Simulation summary

| Formula | Symmetry | Theory | Result | observed |
|---|---|---|---|---|
| Al2 Ca1 Zn2 | P4/nmm | PET-OMat-S (machine-learned potential) | stiffness matrix element C44 30.37 GPa; Poisson's ratio (Hill) 0.312; aggregate compressional wave velocity VP 4.872 km s⁻¹; isotropic aggregate VS 2.545 km s⁻¹; Debye temperature from elastic wave velocities 313.8 K | - |
| Au3 Sn1 Sr2 | R3̄m | PET-OMat-S (machine-learned potential) | stiffness matrix element C44 18.31 GPa; Poisson's ratio (Hill) 0.342; aggregate compressional wave velocity VP 2.768 km s⁻¹; isotropic aggregate VS 1.357 km s⁻¹; Debye temperature from elastic wave velocities 155.3 K | - |
| AgZn2AlTe4 | I-42m | PET-OMat-S (machine-learned potential) | stiffness matrix element C44 24.74 GPa; Poisson's ratio (Hill) 0.309; aggregate compressional wave velocity VP 3.547 km s⁻¹; isotropic aggregate VS 1.865 km s⁻¹; Debye temperature from elastic wave velocities 198.8 K | - |
| C4 Si2 Ti1 W1 | P3m1 | PET-OMAD-S (machine-learned potential) | stiffness matrix element C44 34.70 GPa; Poisson's ratio (Hill) 0.346; aggregate compressional wave velocity VP 7.029 km s⁻¹; isotropic aggregate VS 3.414 km s⁻¹; Debye temperature from elastic wave velocities 505.4 K | - |
| Ca1 La1 Pt2 Zn2 | P3̄m1 | DFT-PBEsol | stiffness matrix element C44 25.71 GPa; Poisson's ratio (Hill) 0.383; aggregate compressional wave velocity VP 3.188 km s⁻¹; isotropic aggregate VS 1.389 km s⁻¹; Debye temperature from elastic wave velocities 170.1 K | - |
| Ir1 Ni1 Sn4 | P4/mmm | SevenNet-0 (machine-learned potential) | stiffness matrix element C44 13.06 GPa; Poisson's ratio (Hill) 0.414; aggregate compressional wave velocity VP 3.508 km s⁻¹; isotropic aggregate VS 1.342 km s⁻¹; Debye temperature from elastic wave velocities 162.7 K | - |
| GaAlTe2 | P-6m2 | PET-OMAD-S+D3(BJ) (machine-learned potential) | stiffness matrix element C44 10.63 GPa; Poisson's ratio (Hill) 0.285 | - |
| CaAl₂Si₂O₈ (CAS2) | P3̄ | rigid-ion Morse (force field) | stiffness matrix element C44 44.33 GPa; Poisson's ratio (Hill) 0.305; aggregate compressional wave velocity VP 7.913 km s⁻¹; isotropic aggregate VS 4.193 km s⁻¹; Debye temperature from elastic wave velocities 602.4 K | CaAl2Si2O8 (P-1): Debye temperature = 546 K (298 K, from elastic constants); CaAl2Si2O8 (anorthite, P-1): Poisson's ratio = 0.29 (298 K, average over crystal directions), transverse speed of sound = 3.93 km/s (polycrystal, 298 K, hot-isostatic-pressed, ambient pressure, ultrasonic interferometry); CaAl2Si2O8 (plagioclase, P-1): longitudinal speed of sound = 7.29 km/s (polycrystal) |